First-principles data

Crystal; System; Method; Remark; Dissociation energy at 0 K [eV]
GaClI₂⁻(g) → GaClI⁻(g) + I(g); -; ωB97M-V//ωB97X-D3(BJ); not checked against measurements; 1.66
gas-phase dissociation AlMe2(hfac)⁺ → AlMe2 + hfac⁺ (rearranged); hfac: hexafluoroacetylacetonato; ωB97M-V//ωB97X-D3(BJ); not checked against measurements; 7.23
gas-phase dissociation TiF4(NHMe2)⁺ (in loosely held pieces) → TiF4 + HNMe2⁺; -; ωB97M-V//ωB97X-D3(BJ); not checked against measurements; 0.33
F⁻ + BF₂(OH₂) dissociation channel of the weakly bound gas-phase adduct BF₃(OH₂)⁻; -; ωB97M-V//ωB97X-D3(BJ); not checked against measurements; 4.17
loss of neutral OH from TiCl(OH)⁻ to form TiCl⁻ in the gas phase; -; ωB97M-V//ωB97X-D3(BJ); not checked against measurements; 4.99
gas-phase dissociation In(allyl)Me⁻ → In(allyl)⁻ + CH3; -; ωB97M-V//ωB97X-D3(BJ); "not checked against measurements; a structure keeps a stray imaginary mode"; 2.31
gas-phase dissociation WF5(OtBu)⁻ → WF5 + OtBu⁻; -; ωB97M-V//ωB97X-D3(BJ); not checked against measurements; 4.65
splitting of a free, rearranged MnH₂⁺ ion into neutral MnH and a singly charged hydrogen cation; -; ωB97M-V//ωB97X-D3(BJ); "not checked against measurements; unsure, as CCSD(T) disagrees; a ground state's spin is unsure"; 8.28
gas-phase dissociation BCl2(OtBu)⁻ → BCl(OtBu)⁻ (as loosely held pieces) + Cl; -; ωB97M-V//ωB97X-D3(BJ); "not checked against measurements; the ion is at best metastable; a dipole-bound anion wouldn't show in this basis"; 3.36
gas-phase dissociation InH2(OiPr)⁺ → InH(OiPr)⁺ + H; -; ωB97M-V//ωB97X-D3(BJ); not checked against measurements; 1.11
the gas-phase dissociation isoprene⁺ → CH3CCH2 + C2H3⁺; parent molecule: 2-methyl-1,3-butadiene; ωB97M-V//ωB97X-D3(BJ); not checked against measurements; 4.68
gas-phase dissociation PdCpF⁻ → PdF + Cp⁻; -; ωB97M-V//ωB97X-D3(BJ); not checked against measurements; 2.42
gas-phase dissociation BMe(OMe)2⁺ → BMe(OMe) + OCH3⁺ (rearranged); -; ωB97M-V//ωB97X-D3(BJ); not checked against measurements; 3.00
InHFCl⁻(g) → InHF⁻(g) + Cl(g); -; ωB97M-V//ωB97X-D3(BJ); not checked against measurements; 3.55
the gas-phase dissociation C2F5CN⁺ (much stretched) → CF3CFCN⁺ + F; parent molecule: pentafluoropropionitrile; ωB97M-V//ωB97X-D3(BJ); "not checked against measurements; DFT may falsely share the charge between the ion's pieces"; 2.47
VH⁺ + O dissociation pathway of isolated V(O)H⁺; -; ωB97M-V//ωB97X-D3(BJ); "not checked against measurements; unsure, as CCSD(T) disagrees"; 4.86
the gas-phase dissociation Ir(MeCp)(chd)⁻ (rearranged) → Ir(chd)⁻ + MeCp; chd: 1,3-cyclohexadiene; ωB97M-V//ωB97X-D3(BJ); "not checked against measurements; the ion is at best metastable"; 4.06
TiFCl₃⁻(g) → TiCl₃⁻(g) + F(g); -; ωB97M-V//ωB97X-D3(BJ); "not checked against measurements; unsure, as CCSD(T) disagrees"; 5.99
the gas-phase dissociation TaCl2(NMe2)⁻ → TaCl2⁻ + NMe2; -; ωB97M-V//ωB97X-D3(BJ); "not checked against measurements; a ground state's spin is unsure"; 3.23
NiClBr⁻(g) → NiCl⁻(g) + Br(g); -; ωB97M-V//ωB97X-D3(BJ); "not checked against measurements; a ground state's spin is unsure"; 4.81
the gas-phase dissociation SiClBr⁻ → SiBr + Cl⁻; -; ωB97M-V//ωB97X-D3(BJ); not checked against measurements; 2.12
gas-phase dissociation SnCl3(NMe2)⁺ → SnCl2(NMe2) + Cl⁺; -; ωB97M-V//ωB97X-D3(BJ); not checked against measurements; 8.00
CHClI⁻(g) → CHCl⁻(g) + I(g); -; ωB97M-V//ωB97X-D3(BJ); not checked against measurements; 2.73
gas-phase dissociation MgHEt⁻ → MgH + C2H5⁻; -; ωB97M-V//ωB97X-D3(BJ); "not checked against measurements; the ion is at best metastable"; 2.71